Simulation summary

Within r²SCAN+rVV10, C10H16N6O4S in P-1 is found to have a heat of formation of -0.38 eV per atom.